Relaxed structures from a DFT study of N on O's site near the interface of amorphous HfO2 on amorphous In3GaZn2O8

They can include metastable forms and reference structures, such as a clean host or a free molecule. Learned potentials proposed many of the starting structures, and made any amorphous part.

A periodic cell (Ga20Hf80In60NO319Zn40, charge +4, net moment 1 μB), relaxed in HSE06:
520
Lattice="11 11 0 -11 11 0 0 0 26.6804" pbc="T T T"
O 5.21 14.371 0.015
O -5.822 14.356 0.079
In 1.676 9.264 0.285
O 4.287 16.858 0.341
In 1.68 20.259 0.269
O 4.295 5.854 0.352
O 5.028 10.983 0.506
O -6.009 11.005 0.559
Ga 0.778 4.129 0.696
O -7.556 8.328 0.742
O 3.431 8.315 0.739
Ga 0.78 15.074 0.759
In -1.422 1.86 0.922
O -0.57 5.463 0.856
O -0.564 16.38 0.949
In -1.37 12.802 0.957
O 0.288 7.812 1.139
Zn 4.985 12.8 1.104
O 0.4 18.756 1.11
Zn -6.086 12.803 1.18
O -3.998 5.445 1.368
Zn 6.884 7.444 1.451
O -3.6 9.692 1.476
O 7.382 9.681 1.474
O -3.988 16.369 1.456
Zn -4.117 7.522 1.557
O -2.16 18.381 1.637
In -1.4 9.404 1.816
In -1.437 20.421 1.793
O 0.522 2.674 1.857
O 0.672 10.226 1.902
In 1.855 11.948 1.944
O 0.533 13.583 1.92
O 0.638 21.193 1.899
O 1.878 5.065 1.987
In -6.256 9.542 2.014
In 4.812 9.528 1.987
In -9.247 11.967 2.001
Zn 5.747 15.122 2.01
O 1.888 16.056 1.968
In 3.607 6.565 2.132
Zn -5.295 15.104 2.051
In 3.605 17.554 2.133
O -2.245 7.461 2.234
In -2.195 5.276 2.321
Zn -3.838 11.437 2.289
Zn 7.178 11.439 2.278
Ga 0.667 6.47 2.39
O 9.202 11.431 2.447
O 3.502 13.131 2.442
In -2.165 16.264 2.409
Ga 0.671 17.435 2.408
O -1.803 11.415 2.487
O -7.561 13.132 2.539
O -4.642 13.268 2.513
O 6.374 13.278 2.463
O -1.941 3.222 2.703
O 5.339 7.635 2.793
O -5.699 7.672 2.814
O -1.878 14.221 2.873
O -7.985 10.428 2.982
O 3.076 10.412 2.951
Zn 2.997 14.826 3.238
Zn 2.959 3.853 3.296
O 2.039 7.364 3.281
O 4.604 16.004 3.325
O 2.048 18.337 3.287
O 4.568 5.015 3.388
O -0.474 5.761 3.638
O -5.323 10.715 3.607
O 5.735 10.709 3.56
In 1.493 9.272 3.723
O -0.564 16.966 3.691
In 1.456 20.224 3.704
In -0.112 3.545 3.863
O -0.708 9.155 3.946
Zn -6.893 11.835 3.906
Zn 4.183 11.86 3.857
Zn 7.627 13.47 3.919
O -0.796 20.14 3.928
Zn -3.394 13.503 3.959
In -0.052 14.35 4.039
O 0.573 1.373 4.085
O -3.123 5.595 4.255
O 0.614 12.291 4.342
O -3.141 16.607 4.37
In -1.88 7.424 4.491
In -1.12 11.152 4.516
In 9.906 11.185 4.484
In -5.247 6.467 4.612
In 5.754 6.491 4.625
O 1.814 14.959 4.738
In -1.818 18.415 4.671
O 1.847 3.783 4.925
O 7.207 8.052 4.941
O -3.072 11.684 4.914
O 7.974 11.678 4.911
O -3.828 8.035 4.975
In -4.466 9.881 5.321
In 6.602 9.931 5.311
O 3.453 12.302 5.533
O -1.2 3.63 5.617
O -7.657 12.211 5.64
O 3.821 17.814 5.595
O 3.807 6.844 5.736
O 7.065 14.055 5.692
O 1.807 20.175 5.743
Ga -2.942 4.623 5.834
O 1.834 9.319 5.784
O -3.998 14.12 5.754
O -1.245 14.619 5.76
In 1.391 1.715 5.933
Ga -2.923 15.63 5.954
In 1.51 12.028 6.248
In 2.629 16.186 6.178
In 2.616 5.213 6.311
O -4.731 5.433 6.35
O -1.122 7.835 6.431
Ga -7.706 8.337 6.446
O -6.348 9.647 6.444
O 4.729 9.682 6.356
Ga 3.326 8.457 6.528
O -0.43 11.011 6.546
O 10.789 11.18 6.474
O -4.805 16.505 6.481
O -1.127 18.868 6.567
Zn 0.226 9.127 6.918
Ga 4.26 11.393 6.93
In -3.382 12.394 6.866
In 7.669 12.409 6.926
Zn 5.49 14.539 6.885
Zn 0.246 20.218 6.883
Ga -6.772 11.35 6.951
Zn -5.54 14.618 6.987
O -3.657 10.344 7.192
O 7.479 10.349 7.17
O -2.232 5.254 7.448
O -5.469 12.523 7.404
O 5.595 12.535 7.407
O 1.008 16.431 7.401
O 1.027 5.53 7.516
O 3.805 15.201 7.519
In -0.487 4.034 7.617
O -2.265 16.217 7.633
O 3.7 4.101 7.721
In -0.362 14.922 7.661
O 0.925 2.461 7.784
Ga -1.802 6.985 7.861
O 2.728 11.301 7.926
O 0.784 13.17 7.937
Zn 6.144 6.542 8.018
Ga -1.855 18.011 7.974
O -1.876 2.27 8.088
Zn -4.61 5.979 8.157
O 2.8 18.836 8.157
O 2.906 8.086 8.293
O -2.165 13.104 8.332
In -0.516 0.642 8.542
O -7.854 11.003 8.479
In -0.638 11.531 8.601
O -3.402 7.452 8.696
O 7.562 7.649 8.741
O 0.514 9.697 8.83
O 6.347 15.003 8.822
O 0.509 20.705 8.811
Zn 1.471 17.493 8.931
Zn 1.51 6.755 8.993
In -3.762 9.508 9.039
O -4.717 14.685 8.956
Zn 2.249 2.874 9.147
In 7.083 9.828 9.106
O -0.572 7.004 9.25
N -8.606 11.82 9.283
O -0.55 18.016 9.292
Zn 5.453 12.364 9.423
Zn -5.303 12.756 9.364
Zn 2.14 12.915 9.356
In 2.662 9.807 9.517
In -8.543 9.258 9.588
O 5.006 10.424 9.575
In -2.815 14.732 9.625
In 4.309 15.449 9.553
In -2.945 3.321 9.729
In 4.478 4.542 9.741
O -1.887 10.038 9.74
O 9.126 10.081 9.726
O 7.323 12.136 9.728
O -0.913 4.222 9.762
O -5.689 6.333 9.844
O 5.351 6.464 9.793
O -0.793 15.277 9.785
O 3.982 13.446 9.895
O -6.91 13.508 10.022
O -4.436 11.277 10.12
O 2.729 5.669 10.255
Ga -0.441 8.765 10.26
O 2.687 16.686 10.284
Ga -0.52 19.832 10.263
O -0.406 1.178 10.519
O -8.603 11.296 10.481
O -0.602 12.165 10.558
O 1.332 7.989 10.742
O 2.276 11.444 10.74
Ga -1.159 5.89 10.752
Ga -1.101 16.975 10.822
O 1.294 18.998 10.805
In -3.953 6.933 10.985
In 7.072 7.148 10.981
O -4.454 8.892 10.951
O 1.733 3.021 11.101
O 6.697 9.151 11.15
O -2.912 16.343 11.118
O -2.92 5.197 11.169
In -7.091 7.14 11.244
In 3.78 7.229 11.154
O -7.127 9.201 11.165
In -2.549 11.594 11.18
O 1.647 13.972 11.177
O -1.817 7.643 11.303
In 8.644 11.574 11.252
O -1.782 18.719 11.339
O 3.592 9.186 11.525
Ga 5.184 10.173 11.535
O -2.592 13.716 11.535
In -0.336 3.043 11.55
Ga -5.553 10.209 11.629
In -0.392 13.998 11.575
O -2.436 2.67 11.707
Zn 0.751 11.378 11.901
In 3.549 12.908 11.922
Zn -10.171 11.416 11.964
In -7.346 13.055 12.008
O 4.096 4.166 12.117
In 2.051 4.837 12.129
O -0.09 5.213 12.146
O -0.187 9.669 12.103
O 4.054 15.057 12.116
In 2.053 15.777 12.123
O -0.143 20.72 12.113
O 5.428 11.919 12.229
O -0.103 16.232 12.188
O -5.611 11.959 12.394
O 5.456 6.796 12.495
O -5.5 6.684 12.591
In 1.318 8.313 12.816
Zn -2.923 4.132 12.913
O -3.081 10.634 12.913
Zn -2.965 15.139 12.861
In 1.249 19.262 12.873
O 8.136 10.734 13.045
O -0.216 1.586 13.15
In -1.869 8.79 13.066
O 2.683 17.637 13.12
In -1.873 19.836 13.125
O 2.666 6.626 13.151
O -0.217 12.553 13.171
Ga 5.025 5.189 13.308
O -8.529 11.894 13.309
Ga 5.012 16.033 13.3
O 2.587 11.99 13.543
O -5.783 9.808 13.595
O 5.218 9.89 13.66
O -0.3 7.446 13.845
O 6.423 15.027 13.816
O -4.604 15.101 13.781
O 1.273 3.905 13.92
O -0.357 18.454 13.886
Zn -5.092 8.013 14.023
Zn 5.886 8.098 13.979
O 1.256 14.937 13.953
O -3.233 7.759 14.117
O -3.268 18.713 14.053
Hf 6.357 11.457 14.229
Zn -7.626 10.367 14.281
Zn 3.381 10.376 14.342
Hf -4.636 11.404 14.263
O -1.776 4.544 14.414
Hf -0.023 5.548 14.382
O -1.807 15.508 14.372
Hf -0.06 16.525 14.39
O -8.746 8.759 14.634
Hf 1.158 2.01 14.705
O 2.239 8.772 14.659
Zn 9.765 11.727 14.677
Hf 1.213 13.038 14.703
Zn -1.174 11.763 14.769
O 4.344 5.33 15.02
O 4.337 16.298 15.015
O -5.819 12.919 15.098
O 5.194 12.932 15.11
O -10.508 10.939 15.335
Hf 3.143 7.025 15.377
O 0.519 10.969 15.389
O -2.899 11.431 15.364
O 8.067 11.47 15.4
Hf 3.151 17.994 15.366
Zn -2.688 6.734 15.596
Zn -2.731 17.731 15.571
O -0.526 2.435 15.67
O -6.098 7.988 15.676
O 4.909 8 15.66
O -0.521 13.462 15.691
O 1.495 5.906 15.806
Hf -5.182 14.888 15.774
Hf 5.836 14.894 15.805
O 1.471 16.93 15.795
O -0.987 5.938 16.247
O -7.885 10.736 16.208
O -5.137 10.752 16.174
O 5.863 10.779 16.185
O -8.53 13.367 16.202
O 2.474 13.393 16.238
O -1.026 16.919 16.232
O 3.122 10.725 16.291
O -4.025 5.45 16.389
O -3.527 13.777 16.359
O 7.489 13.806 16.402
O -4.027 16.425 16.381
Hf -1.742 3.86 16.46
Hf -1.769 14.854 16.454
Hf -9.627 9.734 16.671
Hf 1.377 9.748 16.695
Hf -6.66 12.2 16.862
Hf 4.345 12.212 16.871
O -3.355 7.937 17.078
O 7.644 7.944 17.054
Hf -5.182 8.928 17.226
Hf 5.819 8.951 17.209
O 2.481 18.847 17.234
O 2.489 7.839 17.253
Hf -3.204 11.91 17.321
Hf 7.791 11.923 17.335
O -6.34 14.391 17.335
O -0.198 8.289 17.378
O 4.678 14.392 17.36
O -0.204 19.288 17.36
O 0.153 4.119 17.591
Hf 0.653 6.413 17.64
O 0.138 15.138 17.602
Hf 0.641 17.412 17.642
O -1.518 10.693 17.666
O 9.48 10.694 17.662
Hf 2.034 3.32 17.896
Hf 2.013 14.327 17.921
O -1.731 2.098 18.223
O -2.352 4.666 18.227
O -1.76 13.093 18.228
O -2.373 15.656 18.227
Hf -1.946 8.814 18.348
O -5.041 12.275 18.32
O 5.949 12.276 18.34
Hf -1.952 19.817 18.343
Hf -3.907 6.025 18.363
O -5.69 7.398 18.444
O 5.313 7.398 18.421
O -9.689 10.683 18.443
Hf -3.922 17.03 18.351
O -6.51 9.918 18.514
O 4.503 9.91 18.527
O -3.773 10.032 18.516
O 7.229 10.032 18.521
O 1.293 10.685 18.482
O 2.197 5.186 18.696
O -7.625 12.887 18.671
O 3.36 12.901 18.691
O 2.183 16.203 18.702
O 0.922 2.142 19.113
O 0.891 13.15 19.124
Hf -0.493 0.577 19.215
Hf -0.51 11.581 19.234
O -5.026 15.816 19.325
O 5.99 15.814 19.338
Hf -0.929 3.687 19.442
Hf -7.367 8.163 19.429
Hf 3.643 8.159 19.413
Hf -0.946 14.694 19.441
O -0.295 5.886 19.501
O -2.636 7.195 19.502
Hf -5.75 14 19.456
Hf 5.238 14.005 19.466
O -0.312 16.898 19.506
O -2.653 18.198 19.494
O 1.529 7.733 19.746
O 1.521 18.74 19.75
O -0.975 9.501 20
Hf -5.096 10.711 20.036
Hf 5.901 10.717 20.036
O -0.964 20.499 19.986
Hf -8.483 11.686 20.096
Hf 2.503 11.694 20.109
O -4.166 13.452 20.515
O 6.832 13.455 20.514
Hf 1.55 5.785 20.619
Hf 1.532 16.801 20.641
O -1.145 1.945 20.682
O 3.642 6.567 20.666
O 2.726 9.731 20.747
O -6.473 12.043 20.731
O 4.519 12.052 20.739
O -1.168 12.958 20.697
O -2.276 15.514 20.746
O 3.626 17.573 20.682
O -2.259 4.509 20.75
O -8.277 9.727 20.754
O -5.93 9.045 20.905
O 5.078 9.037 20.903
O 0.509 3.994 21.024
O -10.346 11.196 20.989
O 0.64 11.203 21.006
O 0.49 15.007 21.031
Hf -1.687 6.357 21.146
Hf -1.7 17.359 21.144
Hf 0.719 9.088 21.183
O -6.685 14.686 21.168
O 4.309 14.704 21.181
Hf 0.713 20.086 21.198
O -3.665 10.659 21.378
O 7.325 10.653 21.385
O -8.679 12.926 21.725
O 2.3 12.943 21.732
O 0.128 6.985 21.872
O 0.108 17.996 21.881
Hf -3.506 14.493 22.004
Hf 7.463 14.522 21.993
Hf 0.338 2.143 22.065
O -2.953 7.629 22.09
Hf 0.315 13.166 22.081
O -2.966 18.619 22.098
Hf 4.403 5.483 22.239
Hf 4.375 16.504 22.27
O -4.605 5.243 22.383
O -4.584 16.212 22.395
O 2.273 5.61 22.523
O 2.241 16.638 22.547
Hf 3.917 9.145 22.595
Hf -7.096 9.152 22.612
Hf -2.774 9.538 22.651
Hf 8.214 9.532 22.66
Hf -6.834 13.155 22.68
Hf 4.148 13.167 22.676
O 1.979 8.563 22.811
O -0.758 9.406 22.798
O 1.97 19.561 22.828
O -0.771 20.418 22.796
O -2.172 5.394 23.094
O -6.797 11.047 23.143
O 4.187 11.042 23.122
O -2.149 16.383 23.096
O -2.103 2.626 23.242
O -6.176 7.4 23.276
O 4.821 7.375 23.274
O -4.792 13.354 23.27
O 6.19 13.377 23.261
O -2.086 13.619 23.273
O 0.62 0.682 23.732
O 0.602 11.685 23.729
O -6.929 15.049 23.673
O 4.045 15.056 23.685
O 0.435 3.244 23.796
Hf -3.77 6.633 23.779
Hf 1.39 6.863 23.776
O 0.429 14.261 23.823
Hf -3.762 17.607 23.789
Hf 1.337 17.875 23.834
O -3.728 8.684 24.246
O 8.616 10.92 24.238
O 7.273 8.664 24.261
O -2.37 10.907 24.255
Hf -1.277 4.179 24.485
Hf -1.282 15.215 24.545
Hf 7.542 12.694 24.643
O -7.761 12.848 24.61
O 3.223 12.838 24.596
Hf -0.478 10.262 24.682
Hf -3.441 12.692 24.671
Hf -0.488 21.265 24.69
O -0.062 5.915 24.824
O 3.724 9.195 24.837
O -7.278 9.21 24.858
O 6.118 11.217 24.932
O -0.086 16.926 24.932
O -5.26 5.832 25.003
O 5.734 5.808 25.023
O 2.816 6.297 25.039
O -4.875 11.223 24.987
O 2.816 17.317 25.035
O 0.589 8.492 25.239
O 0.573 19.525 25.246
Hf 1.175 1.913 25.271
Hf -6.891 11.117 25.288
Hf 4.107 11.105 25.256
Hf 1.171 12.914 25.269
O -2.983 3.522 25.438
O -2.597 6.345 25.505
O -2.994 14.514 25.463
O -2.625 17.262 25.508
Hf 3.852 4.388 25.639
Hf -6.51 7.431 25.624
Hf 4.481 7.418 25.607
Hf 3.821 15.398 25.648
Hf -3.703 9.891 26.08
Hf 7.274 9.907 26.072
O -0.179 0.607 26.189
O -0.436 3.159 26.169
O 2.128 3.582 26.247
Zn -4.122 4.834 26.238
Hf -0.894 7.11 26.226
O -0.151 11.567 26.195
O -0.433 14.119 26.206
O -1.722 20.159 26.229
O -1.711 9.11 26.257
O 2.132 14.541 26.285
Zn -4.102 15.843 26.286
Hf -0.994 18.119 26.385
O -8.654 11.325 26.531
O 2.366 11.301 26.511
O -4.937 8.304 26.564
O 6.035 8.31 26.555
O -3.038 11.966 26.625
O 7.922 11.978 26.602
